Calculated properties

We ran PBEsol on the (010) surface plane of rhombohedral CsPbAs (space group R3m, no. 160) (film thickness 19.6 Å) and found that its surface energy per unit area is 0.3 J/m2.

We ran r²SCAN on a germanium-for-aluminum substitution in triclinic Ag2AlTeSe4 (space group P1, no. 1) (on 1 of 4 sublattice sites) and found that its a-axis lattice constant is 6.260 Å, its unit-cell edge length b is 6.589 Å, its c-axis length is 6.604 Å, its average distance from the impurity site to the 4 nearest atoms is 2.390 Å and its relative change in mean atomic volume is 1.735 %.

We ran PBEsol on Ag3Cu2Al2 (space group R3m) and found that its average volume per atom is 15 A^3/atom.

When MnCoFe3Ni3 (space group I4mm) is calculated with r²SCAN, the formation energy from the elements is 0.0 eV atom⁻¹.

We ran PBEsol on a neutral In vacancy in a sheet of InSiS3 (30-atom cell, from the pure elements) and found that its ΔEf is 1.7 eV.

We ran HSE06 on the (100) surface plane of tetragonal SrPd2P4 (space group I4/mmm, no. 139) (film thickness 6.9 Å) (remark: doubtful: it includes the strain energy of another functional's geometry) and found that its surface energy per unit area is 0.5 J/m2.

When a neutral tungsten-site vacancy (14-fold site) in trigonal WMoCr (space group P3m1, no. 156) (periodic cell with 36 atoms) is calculated with r²SCAN, the average displacement of first-nearest-neighbor atoms away from the defect site is -0.015 Å and the maximum host-atom displacement is 0.088 Å.

When the (100) surface plane of orthorhombic calcium ferrate(IV) (film thickness 10.5 Å) is calculated with r2SCAN+rVV10, the computed energy band gap is 0.0 eV.

When tetragonal La4PdPt7Ag2Ga6 (space group I-42m, no. 121) is calculated with PBEsol (remark: doubtful: the k-mesh, or the interpolation on it, may be too coarse), the a-axis lattice constant is 5.814 Å and the c-axis length is 22.80 Å.

We ran PBEsol on the (110) surface of Fe2NiGa (space group F-43m) (6.0 Å film) and found that its work function is 4.8 eV.

We ran rSCAN on rhombohedral Zn2CrAl3O8 (space group R-3m, no. 166) and found that its largest on-site spin moment is 2.869 μ_B.

We ran HSE06 on neutral tellurium on the cobalt site in orthorhombic CoTeBr (space group Pmmn, no. 59) (periodic cell with 24 atoms) and found that its mean density of states in a window of roughly ±0.4 eV centred on EF is 0.211 states/eV per atom, its spin polarisation near the Fermi level is -17.19 %, its total magnetization of the cell is 1.986 μ_B and its largest on-site spin moment is 0.941 μ_B.

We ran BEEF-vdW on a neutral aluminum-site vacancy (site 1 of 5) in trigonal WMoAl10 (space group P312, no. 149) (36 atoms per supercell, pure elements as reference) (remark: doubtful: it includes the strain energy of another functional's geometry) and found that its ΔEf is 1.9 eV.

When As substituting for Te (site 2 of 3) in Mg3Cd2ZnTe6 (space group P-4m2) (1 in 24) is calculated with r2SCAN+rVV10 (remark: doubtful: it includes the strain energy of another functional's geometry), the substitutional energy is 1.9 eV.

We ran PBEsol on triclinic Cu5As2O10 (space group P-1, no. 2) and found that its mean density of states in a window of roughly ±0.4 eV centred on EF is 0.335 states/eV per atom, its spin polarisation near the Fermi level is -23.91 % and its largest on-site spin moment is 0.543 μ_B.

We ran BEEF-vdW on orthorhombic Zr3Ir2NiZnAl2 (space group Amm2, no. 38) (remark: doubtful: it includes the strain energy of another functional's geometry) and found that its formation energy from the elements is -0.7 eV atom⁻¹.